FeRhAs4 (P2/m) | r2SCAN | density of states at the Fermi energy 0.28 per eV per atom
SnLa₆As₂Se₃ (C2/m) | r²SCAN+rVV10 | density of states at the Fermi energy 0.35 per eV per atom
Zn₃CuNi₂Hf₃ (P6̄2m) | r2SCAN | density of states at the Fermi energy 0.63 per eV per atom
Mo₆TlS₈ (R3̄) | r2SCAN | density of states at the Fermi energy 0.67 per eV per atom
TiZrSb (P4/nmm) | r2SCAN | density of states at the Fermi energy 0.56 per eV per atom
Ir₂MoTa (P4/mmm) | r2SCAN | density of states at the Fermi energy 0.72 per eV per atom
AlIr₂HfCa (I4̄m2) | r2SCAN | density of states at the Fermi energy 0.45 per eV per atom
Pd₃IrLa₂Si₄ (P4̄m2) | r2SCAN | density of states at the Fermi energy 0.51 per eV per atom